First-principles data

According to rev-vdW-DF2//r2SCAN+rVV10, the etch step (*NH)2(*O)Si(OH) + HCl(g) → (*NH)2SiCl(OH) + *OH (HCl breaking the Si-O back bond) on Si2N2O (amorphous, surface groups per nm²: 1.7 NH2, 3.4 OH, 3.4 NH) (at the Si that starts bonded to O at 1.62, O at 1.66, N at 1.70 and N at 1.73 Å, whose 1.66 Å bond breaks, 1.18 nm² cell) (remark: r2SCAN+rVV10 missed its lab check on barriers; a higher saddle may lie on the way; a proton is already shared or passed in the adsorbed state; its edge-sharing tetrahedra may be unusually reactive; one patch of a glass that a learned potential made; one site of one small amorphous model; the saddle covers only a later part of the step; the surface is metastable, as it has a lower form) has a barrier height ΔE‡ above the adsorbed pre-reaction complex of 1.67 eV.
According to HSE06-D3(BJ)//r2SCAN+rVV10, the etch step (*N)2(*NH)Si(CF3) + HF(g) → (*N)2SiF(CF3) + *NH2 (HF breaking the Si-N back bond (to *NH)) on β-Si3N4(0001) with surface group densities of 6.0 nm⁻² for NH2 and 6.0 nm⁻² for NH (1.50 nm² cell) (remark: r2SCAN+rVV10 missed its lab check on barriers; a higher saddle may lie on the way; the path runs on past a lower adduct) has a barrier height ΔE‡ above the adsorbed pre-reaction complex of 2.14 eV.
At the rev-vdW-DF2//r2SCAN+rVV10 level, the reaction O-H* + WF6 → O-WF5* + HF (first ligand exchange) on hydroxylated monoclinic ZrO2(001), with 7.5 bridging OH per nm² (1.07 nm² cell) (remark: r2SCAN+rVV10 missed its lab check on barriers) shows an intrinsic activation energy (adsorbed state to transition state) of 0.87 eV, a barrier height measured from the separated reactants of -0.27 eV, an Ea,rev (from adsorbed products) of 1.40 eV and an overall barrier for reaction and desorption, taken as the largest uphill energy difference from any earlier to any later state of 0.87 eV.
At the r2SCAN+rVV10 level, the reaction H(g) + CH3* → CH4(g) (abstraction by a radical) at a surface C atom at a step's edge on otherwise hydrogen-covered (0001) face of 4H-SiC with bilayer steps (a neighbouring C bears H, 2.62 nm² cell) (remark: this method missed its lab check on barriers) shows a ΔE‡ (from the adsorbed state) of 0.90 eV, an ETS − E(separated reactants) of 0.80 eV, an activation energy of the reverse reaction starting from the adsorbed products of 2.43 eV and an energetic span of the reaction path, desorption included (largest rise from any state to a later one) of 0.90 eV.
At the RPBE//r2SCAN+rVV10 level, the reaction SnH4(g) → SnH3* + H* (dissociative adsorption; SnH3 goes to the Ge atom and H to the Sn atom) at neighbouring atoms of two dimers in one row (bare Ge and bare Sn) on clean Ge(001)-2×1 (2.56 nm² cell) (remark: r2SCAN+rVV10 missed its lab check on barriers; a barrierless path may exist; a lower path may exist; may be too high, as neighbouring dimers tilt alike at a saddle) shows a ΔE‡ (from the adsorbed state) of 0.98 eV, an ETS − E(separated reactants) of 0.97 eV and a reverse reaction barrier of 0.22 eV.
According to ωB97M-V//r2SCAN+rVV10, the reaction O-SiH2Me* + O3 → O-SiHMe(OOOH)* (oxidant's insertion; following O-H* + SiH3Me → O-SiH2Me* + H2; the grafted Si is bonded to one O of the surface) on hydroxylated α-cristobalite SiO2(101) with 4.9 single silanols per nm² (1.63 nm² cell) (remark: not checked against measurements; one determinant describes ozone poorly) has a ΔE‡ (from the adsorbed state) of 0.61 eV, an ETS − E(separated reactants) of 0.29 eV, a reverse reaction barrier of 4.21 eV and an overall activation energy, largest rise from any state to a later one of 0.61 eV.
According to RPBE//r2SCAN+rVV10, the etch step (*Ge)GeH3 → *GeH + GeH2(g) (GeH2 leaving; once the site has reacted with 2 H2) on Si0.5Ge0.5(100)-(2×1):H (one H per dimer atom) (1.22 nm² cell) (remark: r2SCAN+rVV10 missed its lab check on barriers; a lower path may exist; one random arrangement of the alloy; the products lie above the transition state; the saddle covers only part of the step) has an activation barrier of 1.28 eV and an overall reaction barrier, taken as the greatest climb from any state to a later one on the energy profile including desorption of 1.39 eV.
According to HSE06-D3(BJ)//r2SCAN+rVV10, the reaction N-H* + SiH3(NiPr2) → N-SiH3* + HNiPr2 (first ligand exchange) on GaN(10-10) surface with one NH2 bonded to each topmost Ga atom and one H to each topmost N atom (0.99 nm² cell) (remark: r2SCAN+rVV10 missed its lab check on barriers; a higher saddle may lie on the way) has an intrinsic activation energy (adsorbed state to transition state) of 0.93 eV, a barrier height measured from the separated reactants of 0.24 eV, an Ea,rev (from adsorbed products) of 0.83 eV and an overall barrier for reaction and desorption, taken as the largest uphill energy difference from any earlier to any later state of 0.93 eV.